According to r2SCAN, an O atom (bonded to 2 In and 2 Ga; 2.89 Å from the defect) at interstitial H (charge +1; as a hydroxyl; nearest metals Ga at 2.4 Å, Ga at 2.5 Å, Ga at 2.9 Å, Ga at 2.9 Å and In at 3.4 Å) in amorphous 2:3:1 indium-gallium-zinc oxide (remark: such values missed their lab check; a learned potential made the glass; the sign means little, as η is near 1) has an electric quadrupole coupling constant C_Q of the O-17 nucleus of 3.11 MHz and an electric field gradient asymmetry parameter of 0.91.
According to r2SCAN with half a core hole, an O atom (of a hydroxyl; neighbours Ga at 1.91 Å (which has 5 O), Zn at 1.93 Å (4 O); H at 0.984 Å; 0.98 Å from the defect) at interstitial H (charge +1; as a hydroxyl; nearest metals Ga at 2.4 Å, Ga at 2.5 Å, Zn at 2.5 Å, Ga at 2.6 Å and Ga at 3.4 Å) in amorphous Ga-Zn oxide (Ga:Zn = 2:1) (1 eV broadening, energy scale calibrated to ZnO's measured peak) (remark: such values missed their lab check; a learned potential made the glass; includes a lasting rearrangement of the glass) has a rising-edge energy at 0.25 Mb in the O K-edge absorption spectrum of 534.10 eV, a center of mass of the O K-edge XAS spectrum between 528 and 548 eV of 540.74 eV, an O K-edge XANES peak energy (peak 1 of 4) of 538.3 eV, an O K-edge NEXAFS peak energy (2nd peak out of 4) of 540.6 eV, a photon energy at the 3rd of 4 O K-edge absorption maxima of 542.6 eV and a 4th peak energy in O K-XANES (of 4 peaks) of 546.3 eV.
At the rev-vdW-DF2//r2SCAN+rVV10 level, the reaction Mg* + F* + SiCl4(g) → MgCl* + SiFCl3(g) at a top Mg atom (originally bonded to 3 O and 3 F) on fluorinated MgO(111), with 13.1 F per nm² (A = 1.22 nm² per surface cell) (remark: not checked against measurements) shows a ΔE_rxn for the ligand-uptake step of 0.27 eV.
At the HISS + one-dimensional multiphonon theory with HSE06 coupling level, a defect pair of the hydrogen interstitial and fluorine at the oxygen position in quartz (SiO2) in P3_221, no. 154 (overall spin moment 1 μB when the defect charge is +1, 0 μB when it is 0) (remark: one charge is never the lowest (negative U); one vibration describes it poorly; from an extrapolated curve; other routes probably dominate; such values missed their lab check badly, and real capture can be far faster) shows a hole-capture cross section of the 0 charge state at 300 K, direct multiphonon process of 2e-16 cm².
According to BEEF-vdW on rev-vdW-DF2 geometries, an ordered monolayer of the carboxylic acid C19H38O2 (R-COOH → RCOO* + ½ H2, R = octadecyl) on bare Ta(110) (3.72 molecules per nm², 2 per cell) (remark: this kind of calculation missed its lab check; such changes were mostly too negative; a carboxylate has bent over, and binds through its carbon too) has a work function change upon coating of -1.23 eV.
According to RPBE//r2SCAN+rVV10, the reaction TiCl4 → TiCl3* + Cl* (dissociative adsorption) on clean InP(110) (lateral cell area of 1.47 nm²) (remark: not checked against measurements) has an adsorption energy of the reactant before it reacts (negative values mean binding) of 0.17 eV and an E_rxn (product vs. separated reactants) of 0.05 eV.
At the HSE06 level, P on C's site next to interstitial C in 4H-SiC in P63mc (on the quasi-cubic site of C, net spin 1 μB at charge +2 and 0 μB at charge +1, in a metastable form at charge +1) (remark: the pair isn't bound at some charges; such barriers missed their lab check, and real ones can be far lower) shows an Eb,p (classical, CC diagram, q = +1 before capture) of 0.12 eV and a Marcus hole-capture barrier, q = +1 of 0.19 eV.
According to r2SCAN, Gd-doped tetragonal (P42/nmc) HfO2 with Gd on 12.5% of cation sites and compensating vacancies on 3.12% of O sites (coherent with the (111) plane of the polar phase at +2% biaxial strain, in its own most stable orientation, one SQS supercell (Hf28Gd4O62)) (remark: the same calculation in r2SCAN+rVV10 missed its lab check; the tetragonal cell is distorted, and is tetragonal only on average) has a total energy relative to the ferroelectric orthorhombic (Pca2_1) film of -13.3 meV per formula unit.
According to r2SCAN+rVV10, the etch step (*Si)GeHCl2 + H(g) → *Si• + GeH2Cl2(g) (H• breaking the last Ge-Si back bond, from the Ge side) on H-terminated Si(111) (one H per surface Si atom) (1.15 nm² slab model) (remark: its k-points omit Γ, so the gap may be too wide) has an E_HOMO − E_vac of the slab before reaction of -5.54 eV, a lowest unoccupied level of the slab relative to the vacuum level before reaction of -4.11 eV, an E_HOMO of the reacted slab (E_vac = 0, any gas product removed) of -5.06 eV and a lowest unoccupied energy level of the slab relative to vacuum after the reaction step and removal of any gaseous product of -3.94 eV.
At the HSE06 on r2SCAN geometries level, an O atom (bonded to 2 In and 2 Zn; 3.12 Å from the defect) at an O vacancy with one H 2.0 Å away (charge -1; as H on metal; the missing O was bonded to 1 In, 1 Ga and 1 Zn; the metals nearest to the vacant site are Zn at 1.6 Å, Ga at 1.7 Å, In at 2.3 Å, Zn at 3.4 Å and In at 3.4 Å) in amorphous 5:1:6 indium-gallium-zinc oxide (remark: such values missed their lab check; a learned potential made the glass; it may ionize in a larger cell; metals trap two of the electrons, and in HSE06 such forms are almost never as stable as charge +1) shows an electric quadrupole coupling constant C_Q of the O-17 nucleus of 3.31 MHz.
According to HSE06, rhenium at the aluminum position in alpha-Al2O3 in R-3c, no. 167 (q = -1, S = 1/2, approximately C1 symmetry) has a net unpaired spin on all aluminum atoms combined of 0.02 electrons, a net unpaired spin on all oxygen atoms combined of 0.20 electrons and a net unpaired spin on all rhenium atoms combined of 0.78 electrons.
According to r2SCAN, V_N defect in the interface region of Si3N4 on Si(001) (0.3 Å into the a-Si3N4 from interface 1) (remark: one site in one model; one charge is only metastable; the defect moves or rebonds away from this site; the same calculation in HSE06 missed its lab check) has a (+1/-1) charge transition level above the Si VBM of 1.98 eV.
At the RPBE//rev-vdW-DF2 level, the reaction CH2CHCH2* + O* → CH2CCH2* + OH* on Pt(111) shows an Ea relative to separately adsorbed reactants of 1.64 eV.
According to RPBE//rev-vdW-DF2, the reaction 1/3 Pt(s) + CH3CH2I(g) → 1/3 PtI3(s) + 3/4 C(s) + 5/4 CH4(g) (remark: not checked against measurements) has a reaction energy from total electronic energies of -0.62 eV, a reaction free energy at 200 °C with each gas at 1 bar of -0.64 eV, a reaction free energy at 300 °C with each gas at 1 bar of -0.63 eV and a reaction free energy at 400 °C with each gas at 1 bar of -0.63 eV.
According to r2SCAN, a free-standing (101) nanofilm (thickness 0.33 nm) of Pt2Si in I4/mmm, no. 139 (slab of 3 atomic planes cleaved to leave Pt 0.82 Å above the underlying Si plane on each face, conduction along [010] at 300 K) (remark: not checked against measurements) has a ballistic electrical conductance per unit width with a rigid -0.2 eV shift of the Fermi level of 4.65 G₀/nm, a ballistic electrical conductance per unit width with a rigid -0.1 eV shift of the Fermi level of 4.54 G₀/nm, a ballistic electrical conductance per unit width with a rigid +0.1 eV shift of the Fermi level of 3.05 G₀/nm and a ballistic electrical conductance per unit width with a rigid +0.2 eV shift of the Fermi level of 2.42 G₀/nm.
According to PBEsol on r2SCAN+rVV10 geometries, an isolated HfO2(010) slab of 6 cation layers cleaved from the bulk polar orthorhombic Pmn21 phase (indexed in a 3.4 × 5.1 × 3.8 Å basis, double-sided H2O adsorption, 2 per side per 26 Å² cell) (remark: not checked against measurements) has a relative energy (references: bulk monoclinic P21/c and free H2O, 0 K) of 94.5 meV per cation and a relative energy of the parent bulk polymorph, referenced to bulk monoclinic P21/c of 115.1 meV per cation.